First-principles data

MoTe2 (P-6m2) by r2SCAN and r2SCAN+rVV10 (remark: signs depend on the cell's orientation) -> Pockels tensor component r22 (electronic part) -0.26 pm/V
Mg3HgS4 (P-43m) by r2SCAN meta-GGA (remark: signs depend on the cell's orientation) -> Pockels tensor component r41 (electronic part) -1.46 pm/V
AgBO2 (I-42d) by r2SCAN meta-GGA (remark: signs depend on the cell's orientation) -> Pockels tensor component r63 (electronic part) 0.23 pm/V, Pockels tensor component r41 (electronic part) 0.23 pm/V
Pb2B2O5 (P1) by r2SCAN meta-GGA (remark: signs depend on the cell's orientation) -> Pockels tensor component r51 (electronic part) -0.56 pm/V, Pockels tensor component r23 (electronic part) 0.14 pm/V, Pockels tensor component r63 (electronic part) -0.42 pm/V, Pockels tensor component r11 (electronic part) 0.15 pm/V, Pockels tensor component r21 (electronic part) 0.29 pm/V, Pockels tensor component r52 (electronic part) -0.39 pm/V
AgS2Y (P3m1) by r2SCAN meta-GGA (remark: signs depend on the cell's orientation) -> Pockels tensor component r22 (electronic part) 0.87 pm/V, Pockels tensor component r51 (electronic part) -0.15 pm/V, Pockels tensor component r13 (electronic part) -0.15 pm/V, Pockels tensor component r33 (electronic part) -0.56 pm/V
MoO7TeZn2 (P21) by r2SCAN meta-GGA (remark: signs depend on the cell's orientation) -> Pockels tensor component r32 (electronic part) 0.12 pm/V, Pockels tensor component r43 (electronic part) 0.12 pm/V, Pockels tensor component r52 (electronic part) -0.17 pm/V, Pockels tensor component r41 (electronic part) -0.17 pm/V, Pockels tensor component r12 (electronic part) 0.27 pm/V, Pockels tensor component r63 (electronic part) -0.17 pm/V
Se3TeZn4 (R3m) by r2SCAN and r2SCAN+rVV10 (remark: signs depend on the cell's orientation) -> Pockels tensor component r33 (electronic part) -3.07 pm/V, Pockels tensor component r22 (electronic part) -1.96 pm/V, Pockels tensor component r13 (electronic part) 1.27 pm/V, Pockels tensor component r51 (electronic part) 1.27 pm/V
O6Pb2TiZr (Cm) by r2SCAN meta-GGA (remark: signs depend on the cell's orientation) -> Pockels tensor component r53 (electronic part) 1.22 pm/V, Pockels tensor component r33 (electronic part) -0.18 pm/V, Pockels tensor component r11 (electronic part) 1.17 pm/V, Pockels tensor component r23 (electronic part) -0.22 pm/V, Pockels tensor component r13 (electronic part) -0.01 pm/V, Pockels tensor component r31 (electronic part) 1.11 pm/V
Ag3F3O3W (R3) by r2SCAN meta-GGA (remark: signs depend on the cell's orientation) -> Pockels tensor component r33 (electronic part) 1.44 pm/V, Pockels tensor component r51 (electronic part) -1.15 pm/V, Pockels tensor component r22 (electronic part) 0.74 pm/V, Pockels tensor component r13 (electronic part) -0.94 pm/V, Pockels tensor component r11 (electronic part) -0.62 pm/V, Pockels tensor component r41 (electronic part) 0.00 pm/V
Mg3BeAl8O16 (P63mc) by r2SCAN meta-GGA (remark: signs depend on the cell's orientation) -> Pockels tensor component r33 (electronic part) -0.03 pm/V, Pockels tensor component r13 (electronic part) 0.00 pm/V, Pockels tensor component r51 (electronic part) 0.00 pm/V
Hf3O8Ti (I-42m) by r2SCAN meta-GGA (remark: signs depend on the cell's orientation) -> Pockels tensor component r41 (electronic part) 0.24 pm/V, Pockels tensor component r63 (electronic part) 0.21 pm/V
Cu4La4O4S3Se (P4mm) by r2SCAN meta-GGA (remark: signs depend on the cell's orientation) -> Pockels tensor component r33 (electronic part) 0.03 pm/V, Pockels tensor component r51 (electronic part) 0.05 pm/V, Pockels tensor component r13 (electronic part) 0.04 pm/V
AsS3Y (Ama2) by r2SCAN and r2SCAN+rVV10 (remark: signs depend on the cell's orientation) -> Pockels tensor component r42 (electronic part) 1.11 pm/V, Pockels tensor component r23 (electronic part) 1.09 pm/V, Pockels tensor component r33 (electronic part) 1.22 pm/V, Pockels tensor component r51 (electronic part) 0.75 pm/V, Pockels tensor component r13 (electronic part) 0.78 pm/V
Ba3Mo4O16Sr (P1) by r2SCAN meta-GGA (remark: signs depend on the cell's orientation) -> Pockels tensor component r33 (electronic part) 0.07 pm/V, Pockels tensor component r61 (electronic part) -0.06 pm/V, Pockels tensor component r12 (electronic part) -0.06 pm/V, Pockels tensor component r23 (electronic part) -0.03 pm/V, Pockels tensor component r42 (electronic part) -0.03 pm/V, Pockels tensor component r22 (electronic part) 0.03 pm/V
Mg2O6SnTi (R3) by r2SCAN meta-GGA (remark: signs depend on the cell's orientation) -> Pockels tensor component r33 (electronic part) 1.87 pm/V, Pockels tensor component r51 (electronic part) 0.20 pm/V, Pockels tensor component r11 (electronic part) -0.39 pm/V, Pockels tensor component r22 (electronic part) -0.41 pm/V, Pockels tensor component r13 (electronic part) 0.19 pm/V, Pockels tensor component r41 (electronic part) 0.00 pm/V
Ge2S14Y6Zn (P3) by r2SCAN meta-GGA (remark: signs depend on the cell's orientation) -> Pockels tensor component r13 (electronic part) 0.02 pm/V, Pockels tensor component r51 (electronic part) 0.02 pm/V, Pockels tensor component r33 (electronic part) 0.17 pm/V, Pockels tensor component r22 (electronic part) 0.13 pm/V, Pockels tensor component r41 (electronic part) 0.00 pm/V, Pockels tensor component r11 (electronic part) -0.03 pm/V
N12P6TeZn4 (I-43m) by r2SCAN meta-GGA (remark: signs depend on the cell's orientation) -> Pockels tensor component r41 (electronic part) -0.64 pm/V
MgHg2Te3 (Cmc21) by r2SCAN and r2SCAN+rVV10 (remark: signs depend on the cell's orientation) -> Pockels tensor component r33 (electronic part) -8.21 pm/V, Pockels tensor component r23 (electronic part) 3.70 pm/V, Pockels tensor component r51 (electronic part) 3.40 pm/V, Pockels tensor component r42 (electronic part) 3.65 pm/V, Pockels tensor component r13 (electronic part) 3.50 pm/V
O4PtSn (I41md) by r2SCAN meta-GGA (remark: signs depend on the cell's orientation) -> Pockels tensor component r33 (electronic part) -3.62 pm/V, Pockels tensor component r51 (electronic part) -2.56 pm/V, Pockels tensor component r13 (electronic part) -2.81 pm/V
GeInO6Sb (P42nm) by r2SCAN meta-GGA (remark: signs depend on the cell's orientation) -> Pockels tensor component r33 (electronic part) 0.17 pm/V, Pockels tensor component r13 (electronic part) -0.12 pm/V, Pockels tensor component r51 (electronic part) -0.11 pm/V
Cs3(NH3)4F3 (I-43d) by r2SCAN meta-GGA (remark: signs depend on the cell's orientation) -> Pockels tensor component r41 (electronic part) -0.27 pm/V
LuO6Y3 (C2) by r2SCAN meta-GGA (remark: signs depend on the cell's orientation) -> Pockels tensor component r12 (electronic part) 0.03 pm/V, Pockels tensor component r61 (electronic part) 0.03 pm/V, Pockels tensor component r22 (electronic part) 0.03 pm/V, Pockels tensor component r43 (electronic part) -0.05 pm/V, Pockels tensor component r63 (electronic part) 0.00 pm/V, Pockels tensor component r41 (electronic part) 0.00 pm/V
Ca(SCN)2·4H2O (P3221) by r2SCAN and r2SCAN+rVV10 (remark: signs depend on the cell's orientation) -> Pockels tensor component r11 (electronic part) -0.15 pm/V, Pockels tensor component r41 (electronic part) 0.00 pm/V
Al2S6Zn3 (R3) by r2SCAN meta-GGA (remark: signs depend on the cell's orientation) -> Pockels tensor component r33 (electronic part) -0.74 pm/V, Pockels tensor component r51 (electronic part) 0.55 pm/V, Pockels tensor component r13 (electronic part) 0.56 pm/V, Pockels tensor component r11 (electronic part) 0.20 pm/V, Pockels tensor component r41 (electronic part) 0.00 pm/V, Pockels tensor component r22 (electronic part) 0.02 pm/V